Calculated properties

## Sr4Sb2Se (space group I4/mmm)
vdW-DF2 results
volume: 41.6 Å³/atom

## C5H12Cl2N4OZn (space group P-1), at 1.5 GPa
r²SCAN+D3(BJ) results
remark: without LO-TO splitting
highest zone-center phonon: 3565 cm-1

## Hf3TaS2Se4Te2 (space group P3m1)
r²SCAN+D3(BJ) results
volume: 24.8 Å³/atom

## Mg2Sc2Co (space group I4/mmm)
PET-OMat-S (machine-learned potential) results
lowest optical phonon at the zone centre (negative if imaginary): 112.2 cm⁻¹

## Mn2P (space group P63/mmc)
DFT-HSE06 results
elastic constant C33: 503.9 GPa
elastic constant C44: 141.1 GPa
Poisson's ratio (Hill average): 0.276
longitudinal speed of sound in a polycrystal: 7.696 km/s
transverse speed of sound in a polycrystal: 4.283 km/s
elastic Debye temperature: 639.8 K

## TiSi3NbC5 (space group P3m1), uniaxial [0001] strain of +1%
DFT-HSE06 results
calculated band gap: 0.00 eV

## VMn2Ge (space group P4/mmm)
DFT (LDA) results
remark: doubtful: it includes the strain energy of another functional's geometry
formation energy: -0.26 eV/atom

## C8H5ClN4 (space group P-1), at 1.5 GPa
r²SCAN+D3(BJ) results
remark: without LO-TO splitting
highest zone-center phonon: 3220 cm-1

## BiSbTe2O7 (space group C2)
DFT-HSE06 results
calculated band gap: 3.69 eV

## PbHfS3 (space group R3c), under biaxial strain of -2.4% in the (0001) plane, other dimensions fixed
PET-OMat-S (machine-learned potential) results
energy relative to the unstrained cell: 16.66 meV/atom
mean in-plane stress, positive in tension: -4.844 GPa

## Hf3Ta2TiN6 (space group P3m1)
DFT-r2SCAN results
formation energy: -1.68 eV/atom

## orthorhombic perovskite SrZrO3 (space group Pnma), under biaxial strain of +3% in the (100) plane, other dimensions fixed
DFT-HSE06 results
remark: doubtful
hole mass (harmonic mean over directions): 5.517 m_e